Compound & Space group & Case & Theory & Remark & Result \\
\hline
hydrogen-terminated silicon (100)-(2×1) with one hydrogen atom at each end of every dimer & - & band of the wag of H bonded to two B (mixed with the motion of the slab's own bonds; Si-B stretch of BH bonded to B and Si; the lower in wavenumber of 2 such; one mode per cell) at the reacting site after the step Si-H* + B2H6 → Si-B2H5* + H2, 1.2 nm² cell & r²SCAN+rVV10 & the product may have lower forms & wave number (harmonic) 487 cm⁻¹; ν̃_harm with H replaced by ²H 418 cm⁻¹ \\
Ru(0001), with a quarter layer of O in hcp hollows (2×2) & - & gain peak (mostly the antisymmetric C-H stretch of CH3 bonded to C) in the infrared difference spectrum (after less before, reacting groups only, field normal to the surface, 20 cm-1 line width) of the step ZnEt2 → ZnEt* + Et*, 1.0 nm² cell & r²SCAN+rVV10 & such values missed their lab check in r2SCAN+rVV10; the product may have lower forms & wave number (harmonic) 3049 cm⁻¹ \\
gallium nitride (GaN) & - & B_Ga-In_Ga pair, charge 0, C1 symmetry, local vibrational mode: the 3rd highest of 7 found about its light atoms & RPBE at r²SCAN's lattice & the defect has a further local mode, which wasn't calculated; may lie within the host's longitudinal optical band & wave number within the harmonic approximation 751 cm⁻¹ \\
monoclinic hafnium oxide & P2₁/c & Si_Hf-W_Hf pair, charge 0, C1 symmetry, local vibrational mode: the 2nd highest of 2, mainly a stretch of O-Si & RPBE at r²SCAN's lattice & its lab check passed, but had no case like this; may lie within the host's longitudinal optical band & wave number within the harmonic approximation 819 cm⁻¹ \\